First-principles data

Mg₇Sb (space group Fm3̄m, #225), Mn at the Mg position (next to 12 Mg), 1 in 28 | DFT (r2SCAN) | density of electronic states g(E) within roughly 0.4 eV on either side of the Fermi level 0.386 states/eV per atom | spin polarization P close to the Fermi level -7.55 % | cell spin magnetic moment 3.905 μB | maximum local spin moment 4.119 μB
La3TiAl2O9 (space group Cmmm), neutral O vacancy (site 2 of 4), 30-atom cell | DFT (r2SCAN) (remark: doubtful: the average over energy may be far from the value at the Fermi level itself, and can even change the other way) | density of electronic states g(E) within roughly 0.4 eV on either side of the Fermi level 0.144 states/eV per atom | spin polarization P close to the Fermi level 55.52 %
Ni5Zn4In (space group P4/mmm), neutral In-on-Ni antisite (site 3 of 3), 40-atom cell | BEEF-vdW | density of electronic states g(E) within roughly 0.4 eV on either side of the Fermi level 0.446 states/eV per atom
CaMo₆S₈ (space group R3̄, #148), Cl at the S position (next to 1 Ca and 3 Mo), 1 in 16 | DFT (r2SCAN) | density of electronic states g(E) within roughly 0.4 eV on either side of the Fermi level 0.462 states/eV per atom
ZrPd₄Al₃ (space group R3̄m, #166) | hybrid DFT (HSE06) | density of electronic states g(E) within roughly 0.4 eV on either side of the Fermi level 0.406 states/eV per atom
Pd₄Bi₃ (space group I4/mmm, #139), neutral Pd vacancy (14-fold site), 35-atom cell | DFT (r2SCAN) | density of electronic states g(E) within roughly 0.4 eV on either side of the Fermi level 0.370 states/eV per atom
Ti₂OF₅ (space group Imm2, #44) | DFT (r2SCAN) | density of electronic states g(E) within roughly 0.4 eV on either side of the Fermi level 0.380 states/eV per atom | spin polarization P close to the Fermi level 89.27 % | maximum local spin moment 0.394 μB
TiNbWCo9 (space group Amm2), Al substituting for Co (next to 8 Co, 2 Nb and 2 W), 1 in 18 | hybrid DFT (HSE06) | density of electronic states g(E) within roughly 0.4 eV on either side of the Fermi level 0.352 states/eV per atom
ScAu (space group Pm3̄m, #221), Cd at the Sc position, 1 in 16 | r²SCAN+SOC | density of electronic states g(E) within roughly 0.4 eV on either side of the Fermi level 0.645 states/eV per atom
Rh₂Au₃Zn₄ (space group P3̄m1, #164), neutral Rh-on-Au antisite defect (next to 6 Rh and 8 Zn), 36-atom cell | DFT-LDA | density of electronic states g(E) within roughly 0.4 eV on either side of the Fermi level 0.278 states/eV per atom
B2 CoFe | DFT (PBEsol) | density of electronic states g(E) within roughly 0.4 eV on either side of the Fermi level 0.869 states/eV per atom | spin polarization P close to the Fermi level -64.80 % | maximum local spin moment 2.736 μB; vs observed: ordered moment = 2.9 μB (for Fe, ordered alloy, neutron diffraction and magnetometer)
ordered PtS₀.₇₅Se₀.₇₅Te₀.₅ (space group P1, #1), Ga at the Pt position (next to 5 S and 1 Se), 1 in 8 | rVV10 | density of electronic states g(E) within roughly 0.4 eV on either side of the Fermi level 0.297 states/eV per atom
La₈As₃P₃N (space group R3̄m, #166), neutral P vacancy, 30-atom cell | DFT (r2SCAN) | density of electronic states g(E) within roughly 0.4 eV on either side of the Fermi level 0.645 states/eV per atom
Hf₆CoGa₂ (space group P6̄2m, #189), Mo at the Hf position (13-fold site), 8.33% Mo | DFT (r2SCAN) | density of electronic states g(E) within roughly 0.4 eV on either side of the Fermi level 0.815 states/eV per atom
Zn7Al (space group P-6m2) | hybrid DFT (HSE06) | density of electronic states g(E) within roughly 0.4 eV on either side of the Fermi level 0.168 states/eV per atom
Hf₄SiN₃ (space group P6₃/mmc, #194), neutral He interstitial defect, 64-atom cell | r²SCAN+SOC | density of electronic states g(E) within roughly 0.4 eV on either side of the Fermi level 0.338 states/eV per atom
Sn4Se3S2 (space group Cm) | DFT (PBEsol) | density of electronic states g(E) within roughly 0.4 eV on either side of the Fermi level 0.418 states/eV per atom | E_mix (ref. Sn₄S₅ and Sn₄Se₅, both I4/m) 5.385 meV per atom
Zr3Ni8Al (space group Cm), Sc substituting for Zr (next to 1 Al, 12 Ni and 3 Zr), 1 in 9 | optPBE-vdW | density of electronic states g(E) within roughly 0.4 eV on either side of the Fermi level 0.791 states/eV per atom
NiPSe₃ (space group C2/m, #12), Ge at the P position, 1 in 6 | rVV10 (remark: not the ground state; doubtful: the moment doesn't fit the electron count, so bands are partly filled on this k-mesh) | density of electronic states g(E) within roughly 0.4 eV on either side of the Fermi level 0.516 states/eV per atom | spin polarization P close to the Fermi level 10.12 % | cell spin magnetic moment 8.209 μB | maximum local spin moment 0.879 μB
Au6Cu2Ga (space group C2/m), neutral Au-on-Ga antisite, 36-atom cell | DFT (PBEsol) | density of electronic states g(E) within roughly 0.4 eV on either side of the Fermi level 0.286 states/eV per atom
TaW6Mo (space group Cmmm), Cr substituting for Mo, 1 in 4 | r²SCAN+rVV10 | density of electronic states g(E) within roughly 0.4 eV on either side of the Fermi level 0.385 states/eV per atom
ScHfSb (space group P4/nmm, #129), Ge at the Sb position, 1 in 8 | DFT (r2SCAN) | density of electronic states g(E) within roughly 0.4 eV on either side of the Fermi level 0.728 states/eV per atom
SrHfP₂ (space group R3m, #160), neutral Li interstitial defect, 28-atom cell | r²SCAN+rVV10+SOC | density of electronic states g(E) within roughly 0.4 eV on either side of the Fermi level 0.181 states/eV per atom
ordered Hf₀.₂₅Zr₀.₅Ti₀.₂₅Si₂ (space group Amm2, #38), W at the Zr position, 1 in 8 | HSEsol (remark: doubtful: the cell isn't fully relaxed) | density of electronic states g(E) within roughly 0.4 eV on either side of the Fermi level 0.251 states/eV per atom